Computed values

formula & symmetry & experiment & theory & result \\
\hline
trigonal Ni(OH)2 & P-3m1 & refractive index = 1.76 (at 589 nm, in the basal plane), refractive index = 1.76 (theophrastite, at 589 nm, along c, approximate) & r²SCAN+U+rVV10 shifted to the HSE06 gap & refractive index perpendicular to the c axis at 589 nm 1.78; index of refraction for c-polarized light (589 nm) 1.77 \\
triclinic C11H12OS2 & P-1 & - & r²SCAN+rVV10 shifted to the HSE06 gap & principal refractive index at 589 nm (47° from a) 1.59; index of refraction at 589 nm along a principal axis tilted 40° from b 2.10; principal refractive index at 589 nm (43° from a) 2.64 \\
CrNbMoO6 & C2/c & - & r²SCAN+U shifted to the HSE06 gap & principal index of refraction at λ = 589 nm with vibration direction 12° from c 2.48; principal refractive index at 589 nm (13° from a) 2.69; RI at 589 nm (along b) 2.95 \\
RaW(PO4)2 & C2/m & - & r²SCAN+U shifted to the HSE06 gap & index of refraction at 589 nm along a principal axis tilted 13° from b 1.80; principal index of refraction at λ = 589 nm with vibration direction 26° from c 1.81; principal refractive index at 589 nm (29° from a) 1.86 \\
BaMnPF & P4/nmm & - & r²SCAN shifted to the HSE06 gap & refractive index perpendicular to the c axis at 589 nm 3.19; index of refraction for c-polarized light (589 nm) 2.53 \\
InPuSn2Br8 & P2/m & - & r²SCAN+rVV10 shifted to the HSE06 gap & principal refractive index at 589 nm (43° from a) 2.20; RI at 589 nm (along b) 2.22; principal index of refraction at λ = 589 nm with vibration direction 44° from c 2.23 \\
monoclinic SrPb(OH)2Br2 & Cm & - & r²SCAN shifted to the HSE06 gap & n(589 nm) nearly ⊥ ab 1.94; RI at 589 nm (along b) 1.99; principal refractive index at 589 nm (7° from a) 2.05 \\
Pb2V3O9 & P1 & - & r²SCAN+U shifted to the HSE06 gap & principal refractive index at 589 nm (21° from a) 2.26; principal index of refraction at λ = 589 nm with vibration direction 49° from c 2.27; principal index of refraction at λ = 589 nm with vibration direction 41° from c 2.31 \\
monoclinic PbRuF5 & C2/c & - & r²SCAN shifted to the HSE06 gap & RI at 589 nm (along b) 1.71; principal index of refraction at λ = 589 nm with vibration direction 56° from c 1.76; principal refractive index at 589 nm (30° from a) 1.76 \\
monoclinic LiUCl5 & C2/c & - & r²SCAN+U shifted to the HSE06 gap & principal refractive index at 589 nm (58° from a) 1.69; RI at 589 nm (along b) 1.72; principal index of refraction at λ = 589 nm with vibration direction 29° from c 1.73 \\
orthorhombic perovskite SrPuO3 & - & - & r²SCAN shifted to the HSE06 gap & a-axis refractive index at 589 nm 2.23; RI at 589 nm (along b) 2.17; index of refraction for c-polarized light (589 nm) 2.19 \\
C11H14BCoF4 & Cc & - & r²SCAN+rVV10 shifted to the HSE06 gap & RI at 589 nm (along b) 1.69; principal index of refraction at λ = 589 nm with vibration direction 7° from c 1.70; refractive index at 589 nm nearly parallel to a* 1.86 \\
monoclinic Ba3SiO3(PO4)(OH) & C2 & - & r²SCAN shifted to the HSE06 gap & refractive index at 589 nm nearly parallel to a* 1.74; principal index of refraction at λ = 589 nm with vibration direction 3° from c 1.76; RI at 589 nm (along b) 1.77 \\
monoclinic VClF & C2/m & - & r²SCAN+U+rVV10 shifted to the HSE06 gap & index of refraction for 589 nm light polarized perpendicular to the bc-plane 1.75; RI at 589 nm (along b) 1.79; index of refraction for c-polarized light (589 nm) 1.82 \\
monoclinic C6H7N3O & C2/c & - & r²SCAN+rVV10 shifted to the HSE06 gap & RI at 589 nm (along b) 1.61; principal index of refraction at λ = 589 nm with vibration direction 4° from c 1.87; refractive index at 589 nm nearly parallel to a* 1.99 \\
Ba2CdTe3 & Pnma & - & r²SCAN+rVV10 shifted to the HSE06 gap & a-axis refractive index at 589 nm 2.84; RI at 589 nm (along b) 2.83; index of refraction for c-polarized light (589 nm) 2.83 \\
tetragonal CsNa2BN2 & I4/mmm & - & r²SCAN shifted to the HSE06 gap & refractive index perpendicular to the c axis at 589 nm 1.86; index of refraction for c-polarized light (589 nm) 2.02 \\
triclinic C2H7GdO8S & P-1 & - & r²SCAN+rVV10 shifted to the HSE06 gap & principal index of refraction at λ = 589 nm with vibration direction 36° from c 1.60; principal refractive index at 589 nm (43° from a) 1.66; index of refraction at 589 nm along a principal axis tilted 12° from b 1.66 \\
LiCaMoO4Cl & P21/m & - & r²SCAN shifted to the HSE06 gap & RI at 589 nm (along b) 1.78; principal index of refraction at λ = 589 nm with vibration direction 26° from c 1.79; principal refractive index at 589 nm (28° from a) 1.80 \\
LiLa3SiS7 & P63 & - & r²SCAN shifted to the HSE06 gap & refractive index perpendicular to the c axis at 589 nm 2.60; index of refraction for c-polarized light (589 nm) 2.59 \\
monoclinic ordered TlI0.4Cl0.6 & C2/m & - & r²SCAN+rVV10 shifted to the HSE06 gap & principal index of refraction at λ = 589 nm with vibration direction 19° from c 2.34; principal refractive index at 589 nm (55° from a) 2.37; RI at 589 nm (along b) 2.38 \\
rhombohedral Cs2TlCl3 & R-3c & - & r²SCAN shifted to the HSE06 gap + spin-orbit coupling & refractive index perpendicular to the c axis at 589 nm 1.78; index of refraction for c-polarized light (589 nm) 1.83 \\
triclinic K2TlTiBr6 & P-1 & - & r²SCAN+U+rVV10 shifted to the HSE06 gap & principal index of refraction at λ = 589 nm with vibration direction 19° from c 1.93; principal refractive index at 589 nm (41° from a) 1.96; index of refraction at 589 nm along a principal axis tilted 46° from b 1.97 \\
Cs5TaS4Br2 & Amm2 & - & r²SCAN+rVV10 shifted to the HSE06 gap & a-axis refractive index at 589 nm 1.89; RI at 589 nm (along b) 1.87; index of refraction for c-polarized light (589 nm) 1.88 \\
rhombohedral Tl3CuF6 & R-3m & - & r²SCAN shifted to the HSE06 gap & refractive index perpendicular to the c axis at 589 nm 2.68; index of refraction for c-polarized light (589 nm) 5.25 \\
RbCu2Sc3Te6 & C2/m & - & r²SCAN+rVV10 shifted to the HSE06 gap & RI at 589 nm (along b) 3.49; principal index of refraction at λ = 589 nm with vibration direction 4° from c 3.77; refractive index at 589 nm nearly parallel to a* 4.26 \\
monoclinic Ag3P11 & Cm & - & r²SCAN shifted to the HSE06 gap & a-axis refractive index at 589 nm 3.85; RI at 589 nm (along b) 3.89; refractive index at 589 nm normal to the ab plane 3.91 \\
orthorhombic CsPrZnTe3 & Cmcm & - & r²SCAN+rVV10 shifted to the HSE06 gap & a-axis refractive index at 589 nm 3.08; RI at 589 nm (along b) 2.66; index of refraction for c-polarized light (589 nm) 2.93 \\
hexagonal KCrO2 & P63/mmc & - & r²SCAN+U shifted to the HSE06 gap & refractive index perpendicular to the c axis at 589 nm 2.04; index of refraction for c-polarized light (589 nm) 1.91 \\
monoclinic C18H16O2 & P21/c & - & r²SCAN+rVV10 shifted to the HSE06 gap & principal index of refraction at λ = 589 nm with vibration direction 21° from c 1.75; RI at 589 nm (along b) 1.76; principal refractive index at 589 nm (36° from a) 1.96 \\
triclinic C4H16N10O6S & P-1 & - & r²SCAN+rVV10 shifted to the HSE06 gap & index of refraction at 589 nm along a principal axis tilted 3° from b 1.50; principal refractive index at 589 nm (35° from a) 1.71; principal index of refraction at λ = 589 nm with vibration direction 27° from c 1.74 \\
orthorhombic NiTaO(PO4)2 & Pnma & - & r²SCAN+U shifted to the HSE06 gap & a-axis refractive index at 589 nm 1.81; RI at 589 nm (along b) 2.25; index of refraction for c-polarized light (589 nm) 1.81 \\